Simulation summary

We ran transition-state theory with Eckart tunneling on PW6B95-D3(BJ)//ωB97X-D3(BJ) on the vapor-phase conversion of SiH2I2 and SiCl3 into SiH2I and SiCl3I by an abstraction mechanism and found that its log10(k∞/cm³ molecule⁻¹ s⁻¹) at 100 °C is -15.1, its log10(k∞/cm³ molecule⁻¹ s⁻¹) at 200 °C is -14.9, its log10(k∞/cm³ molecule⁻¹ s⁻¹) at 300 °C is -14.8 and its log10(k∞/cm³ molecule⁻¹ s⁻¹) at 400 °C is -14.7.

We ran harmonic transition-state theory on RPBE//rev-vdW-DF2 on the reaction Hf(NH2)Cp2Cl* → Hf(NH2)Cp2* + Cl* on Hf/N-terminated HfN(100) (remark: a lower minimum than the products' lies just after the saddle) and found that its log10 of the site-normalized backward rate constant in s⁻¹ at unit coverages, 300 °C is 7.2.

When the transition state of the gas-phase protolysis Cu(iPr-amd) + (CH3)3CNH2 → Cu((CH3)3CNH) + HiPr-amd (singlet path; HiPr-amd: N,N'-diisopropylacetamidine, iPr-amd: N,N'-diisopropylacetamidinate) is calculated with ωB97X-D3(BJ), the r_H–N (forming bond) is 1.28 Å and the Mayer bond order of the incipient H···N bond is 0.49.

When interstitial oxygen just below the ruthenium (10-10) surface (oxygen overlayer of 10.1 atoms/nm² (7 per cell), most loosely bound atom at its most stable interstitial site 2.15–4.3 Å deep, others left adsorbed) is calculated with rev-vdW-DF2 (remark: metastable, as a structure with another adatom moved lies lower), the vibrational wavenumber of O in the frozen host (lowest of its three modes) is 604 cm^-1, the O vib. freq. (fixed host, 2nd highest of 3 modes) is 625 cm^-1 and the O vibrational frequency (highest of three modes, frozen lattice) is 713 cm^-1.